Computed values

Within r2SCAN with spin–orbit coupling, holes in Ag4Hg3Sn2Se9 (P1, #1) (remark: The undoped crystal's own electrons and holes change the coefficient by 10 μV/K or more up to 10¹⁸ per cm³ at 600 K and up to 10¹⁹ at 900 K, and the second set's often at heavier doping and lower temperature too. Those values, of which some even have their sign reversed, hang on the gap, and on giving electrons and holes the same relaxation time. r2SCAN usually makes a gap too narrow. HSE06 gives these bands a gap of 0.95 eV) is found to have a highest power factor over relaxation time (300 K) of 5.8 ×10¹⁰ W/(m K² s), a highest power factor over relaxation time (600 K) of 15 ×10¹⁰ W/(m K² s) and a highest power factor over relaxation time (900 K) of 22 ×10¹⁰ W/(m K² s). Within HSE06 with spin–orbit coupling, holes in Ag3MoO3F3 (R3, #146) is found to have a highest power factor over relaxation time (300 K) of 14 ×10¹⁰ W/(m K² s), a highest power factor over relaxation time (600 K) of 23 ×10¹⁰ W/(m K² s) and a highest power factor over relaxation time (900 K) of 24 ×10¹⁰ W/(m K² s). Within HSE06 with spin–orbit coupling, holes in Cu2MgGeSe4 (I-42m, #121) is found to have a highest power factor over relaxation time (with a coefficient of at least 100 microvolt per K, 300 K) of 8.3 ×10¹⁰ W/(m K² s). Holes in ScIrSi (Pnma, #62) was studied in HSE06 with spin–orbit coupling, where its highest power factor over relaxation time (300 K) equals 3.2 ×10¹⁰ W/(m K² s), its highest power factor over relaxation time (600 K) equals 8.1 ×10¹⁰ W/(m K² s) and its highest power factor over relaxation time (900 K) equals 10 ×10¹⁰ W/(m K² s). Conduction electrons in HfPtGe (Pnma, #62) was studied in r2SCAN with spin–orbit coupling (remark: The undoped crystal's own electrons and holes change the coefficient by 10 μV/K or more up to 10²⁰ per cm³ at 300 K, up to 10²⁰ at 600 K and up to 10²¹ at 900 K, and the second set's often at heavier doping and lower temperature too. Those values hang on the overlap, and on giving electrons and holes the same relaxation time. HSE06 gives these bands no gap), where its highest power factor over relaxation time (300 K) equals 4.9 ×10¹⁰ W/(m K² s), its highest power factor over relaxation time (600 K) equals 14 ×10¹⁰ W/(m K² s) and its highest power factor over relaxation time (900 K) equals 25 ×10¹⁰ W/(m K² s). Conduction electrons in TeO2 (C2/c, #15) was studied in HSE06 with spin–orbit coupling, where its highest power factor over relaxation time (300 K) equals 7.1 ×10¹⁰ W/(m K² s), its highest power factor over relaxation time (600 K) equals 23 ×10¹⁰ W/(m K² s) and its highest power factor over relaxation time (900 K) equals 48 ×10¹⁰ W/(m K² s). Conduction electrons in K2(OH)Br (P21/m, #11) was studied in HSE06 with spin–orbit coupling, where its highest power factor over relaxation time (300 K) equals 2.7 ×10¹⁰ W/(m K² s), its highest power factor over relaxation time (600 K) equals 7.5 ×10¹⁰ W/(m K² s) and its highest power factor over relaxation time (900 K) equals 14 ×10¹⁰ W/(m K² s). Conduction electrons in Sr2MgBiP (Cmc21, #36) was studied in HSE06 with spin–orbit coupling, where its highest power factor over relaxation time (300 K) equals 3.7 ×10¹⁰ W/(m K² s), its highest power factor over relaxation time (600 K) equals 12 ×10¹⁰ W/(m K² s) and its highest power factor over relaxation time (900 K) equals 24 ×10¹⁰ W/(m K² s).